First-principles data

rhombohedral Sc₂AlCrO₆ (space group R3) / r²SCAN+U / B/G ratio: 1.96 / longitudinal sound velocity: 8.86 km s⁻¹ / S-wave velocity VS: 4.88 km s⁻¹ / mean sound velocity vm: 5.44 km s⁻¹ / T_Debye: 747 K / κ_min: 2.2 W/m·K